First-principles data

Task: estimate the PBE0-D3(BJ)/SMD//B3LYP-D4 result for the hydrolytic cleavage of Si-O in Si(OH)3-OH facilitated by H2SO4, in water (extra explicit H2O: 3, etchant: 1 mol/L, preassociated, mechanism: associative) (remark: this method missed its lab check; in ωB97M-V/SMD it lies below a neighboring minimum, so is no barrier from that side).
Answer: Gibbs energy of the first transition state relative to the separated reactants (Si-O forms and H transfer, 25 °C) 55.3 kJ/mol and Gibbs energy of the second transition state relative to the separated reactants (H transfer, 25 °C) 54.2 kJ/mol

Q: What does LC-ωPBE-D3(BJ)/SMD//B3LYP-D4 give for the aqueous cleavage of the Zr-O bond of Zr(OH)3-OSi(OH)3 (a cluster model of a silicate of Zr) by F⁻ (3 further explicit waters, etchant at 1 mol/L, a path on which the metal first binds the new group) (remark: this method missed its lab check; includes the metal's uptake of water; the metal may hold too few waters; forms with a further bridge, which can be much lower, were left out)?
A: The Gibbs energy of the first transition state relative to the separated reactants (Zr-F forms and Zr-O breaks, 25 °C) is 4.2 kJ/mol.

Task: estimate the ωB97M-V/SMD//B3LYP-D4 result for the Si-Si bond-cleavage reaction of SiF3-SiH2PH2 with HF2⁻ in aqueous medium (P-doped Si cluster model) (explicit solvation by 3 further H2O, 1 mol dm⁻³ etchant, by an associative mechanism) (remark: this method missed its lab check; no saddle was found, so a constrained structure stands in for it).
Answer: Gibbs energy of the first transition state relative to the separated reactants (Si-F forms, 25 °C) 28.0 kJ/mol

Task: estimate the r2SCAN-D4/SMD//B3LYP-D4 result for the aqueous cleavage of the Si-Si bond of SiF2-Si on an edge of a ten-atom cage cut from silicon and capped with H, as on a (100) face (a cluster model of silicon) by acid hydrolysis with H3O⁺ (3 further explicit waters, etchant at 1 mol/L, associative path) (remark: this method missed its lab check; no saddle was found, so a constrained structure stands in for it; probably too high, as the hydronium must stay beside the bond).
Answer: Gibbs energy of the first transition state relative to the separated reactants (Si-O forms, 25 °C) 74.1 kJ/mol and Gibbs energy of the third transition state relative to the separated reactants (Si-Si breaks, 25 °C) 133.7 kJ/mol

Task: estimate the ωB97M-V/C-PCM//B3LYP-D4 result for the breaking of the Si-N bond by F⁻(aq) in silicon nitride modeled as the cluster SiF3-N(SiH3)2 (explicit solvation by 2 further H2O, 1 mol dm⁻³ etchant, by an associative mechanism) (remark: this method missed its lab check; no saddle was found, so a constrained structure stands in for it).
Answer: Gibbs energy of the first transition state relative to the separated reactants (Si-F forms, 25 °C) 36.8 kJ/mol

Task: estimate the ωB97M-V/C-PCM//B3LYP-D4 result for Si-N bond breaking by H2O in the water-solvated Si(OH)3-N(CH3)SiH3 cluster model of SiCN (pure water, 3 explicit water molecules added, via the associative pathway) (remark: this method missed its lab check; in ωB97M-V/SMD it lies below a neighboring minimum, so is no barrier from that side).
Answer: Gibbs energy of the first transition state relative to the separated reactants (Si-O forms, 25 °C) 81.3 kJ/mol

Q: What does LC-ωPBE-D3(BJ)/SMD//B3LYP-D4 give for the reaction in which HF cleaves the B–O bond of the borosilicate glass model fragment B(OH)2-OSi(OH)3 in an aqueous medium (no further explicit waters, etchant at 1 mol/L, associative path) (remark: this method missed its lab check; in ωB97M-V/SMD it lies below a neighboring minimum, so is no barrier from that side)?
A: The Gibbs energy of the first transition state relative to the separated reactants (B-F forms and H transfer, 25 °C) is 65.9 kJ/mol.

Task: estimate the ωB97M-V/SMD//B3LYP-D4 result for the aqueous-phase H2O2 oxidation of the Si-Si bond in a Si(OH)3-Si(GeH3)3 cluster representing SiGe (1 M etchant, +3 explicit H2O, multi-step oxidation) (remark: this method missed its lab check; in ωB97M-V/SMD it lies below a neighboring minimum, so is no barrier from that side).
Answer: Gibbs energy of the first transition state relative to the separated reactants (Si-O forms and H transfer, 25 °C) 66.4 kJ/mol

Task: estimate the r2SCAN-D4/SMD//B3LYP-D4 result for the aqueous cleavage of the Si-H bond of Si-H at a corner of a ten-atom cage cut from silicon and capped with H, as on a (111) face (a cluster model of silicon) by F⁻ with NH4⁺ (extra explicit H2O: 3, etchant: 1 mol/L, preassociated, mechanism: associative) (remark: this method missed its lab check; no saddle was found, so a constrained structure stands in for it; in ωB97M-V/SMD it lies below a neighboring minimum, so is no barrier from that side).
Answer: Gibbs energy of the first transition state relative to the separated reactants (Si-F forms, 25 °C) 59.6 kJ/mol

Task: estimate the PBE0-D3(BJ)/SMD//B3LYP-D4 result for the Sn–O bond-breaking reaction of Sn(OH)3-OSn(OH)3 (SnO2 cluster model) in water with NH2OH as the O-nucleophile (3 additional explicit waters, etchant concentration 1 mol/L, via initial coordination of the entering group to the metal) (remark: this method missed its lab check; includes the metal's uptake of water; the metal may hold too few waters; forms with a further bridge, which can be much lower, were left out).
Answer: Gibbs energy of the first transition state relative to the separated reactants (Sn-O forms and H transfer, 25 °C) -64.7 kJ/mol, Gibbs energy of the intermediate relative to the separated reactants (with the bond whole and a new group other than water on the metal, 25 °C) -88.5 kJ/mol, Gibbs energy of the second transition state relative to the separated reactants (Sn-O breaks, 25 °C) -53.5 kJ/mol and Gibbs energy of the product complex relative to the separated reactants (25 °C) -56.5 kJ/mol

Task: estimate the ωB97M-V/C-PCM//B3LYP-D4 result for the aqueous reaction SiF2NH(SiH2NH) (ring cluster model of silicon nitride) + HF2⁻ with Si–N cleavage at SiF2-NH (explicit solvation by 3 further H2O, 1 mol dm⁻³ etchant, by an associative mechanism) (remark: this method missed its lab check; in ωB97M-V/SMD it lies below a neighboring minimum, so is no barrier from that side).
Answer: Gibbs energy of the first transition state relative to the separated reactants (Si-F forms, 25 °C) 31.7 kJ/mol

Q: What does ωB97M-V/C-PCM//B3LYP-D4 give for Si–As bond cleavage in SiF3–AsH2 (cluster model of As-doped Si) by aqueous HF2⁻ (explicit solvation by 3 further H2O, 1 mol dm⁻³ etchant, by an associative mechanism) (remark: this method missed its lab check; no saddle was found, so a constrained structure stands in for it)?
A: The Gibbs energy of the first transition state relative to the separated reactants (Si-F forms, 25 °C) is 39.8 kJ/mol.